Calculated properties

We ran evGW0@PBEsol on SrBi2O6 [P-31m] and found that its onset of the high-absorption region (α ≥ 10/μm) is 3.666 eV, its optical reflectance for 589 nm light is 11.92 %, its refractive index at 589 nm is 2.054, its optical extinction coefficient at a wavelength of 589 nm is 0.000, its refractive index at 193 nm is 2.065 and its optical extinction coefficient at a wavelength of 193 nm is 0.562. When WTeO₆ [P3̄] is calculated with HSEsol, the onset of the high-absorption region (α ≥ 10/μm) is 3.675 eV, the optical reflectance for 589 nm light is 17.51 %, the refractive index at 589 nm is 2.439, the optical extinction coefficient at a wavelength of 589 nm is 0.000, the refractive index at 193 nm is 1.623 and the optical extinction coefficient at a wavelength of 193 nm is 1.361. When Cs2LiAlH6 [Fm-3m] (on the lattice of Rb2LiAlH6) is calculated with TASK, the onset of the high-absorption region (α ≥ 10/μm) is 6.389 eV, the optical reflectance for 589 nm light is 8.744 %, the refractive index at 589 nm is 1.840, the optical extinction coefficient at a wavelength of 589 nm is 0.000, the refractive index at 193 nm is 2.858 and the optical extinction coefficient at a wavelength of 193 nm is 0.188. We ran HSE06 hybrid DFT on ZnTl₂F₄ [I4/mmm] (+1% isotropic strain within the (001) plane) and found that its onset of the high-absorption region (α ≥ 10/μm) is 5.132 eV, its optical reflectance for 589 nm light is 7.667 %, its refractive index at 589 nm is 1.766, its optical extinction coefficient at a wavelength of 589 nm is 0.000, its refractive index at 193 nm is 1.905 and its optical extinction coefficient at a wavelength of 193 nm is 1.061.